In6GaN2As5 (R3m) by r²SCAN => crystal density 5.735 g/cm3, ⟨dNN⟩ 2.419 angstrom, a-axis lattice constant 4.065 angstrom, unit-cell parameter c 70.47 angstrom, average nearest-neighbor distance at the 4-coordinate N site 2.338 angstrom
calcium metatantalate (CaTa₂O₆) (Imm2, #44) by r²SCAN => crystal density 7.049 g/cm3, ⟨dNN⟩ 1.999 angstrom, a-axis lattice constant 5.547 angstrom, unit cell dimension b 7.712 angstrom, unit-cell parameter c 5.484 angstrom, average nearest-neighbor distance at the 5-coordinate Ca site 2.394 angstrom
MgO (Pm-3m) by r²SCAN => crystal density 3.735 g/cm3, ⟨dNN⟩ 2.266 angstrom, a-axis lattice constant 2.617 angstrom, shortest interatomic distance involving Mg 2.266 angstrom [expt.: MgO (periclase, Fm-3m): density 3.56 g/cm³ (listed as specific gravity)]
AgTi (Pmma, #51) by r²SCAN => crystal density 7.539 g/cm3, ⟨dNN⟩ 2.863 angstrom, a-axis lattice constant 4.661 angstrom, unit cell dimension b 2.902 angstrom, unit-cell parameter c 5.072 angstrom, average nearest-neighbor distance at the 12-coordinate Ag site 2.894 angstrom